First-principles data

Task: estimate the ωB97M-V//ωB97X-D3(BJ) result for gaseous Al(CF3)Cl (name: chloro(trifluoromethyl)aluminium).
Answer: Al 3s share of the extra electron's orbital in the relaxed anion 46 %, Al 3p share of the extra electron's orbital in the relaxed anion 27 %, Cl 3p share of the extra electron's orbital in the relaxed anion 9 %, C 2s share of the extra electron's orbital in the relaxed anion 4 %, C 2p share of the extra electron's orbital in the relaxed anion 4 % and share of the extra electron's orbital in the relaxed anion that lies outside the free atoms' occupied shells 5 %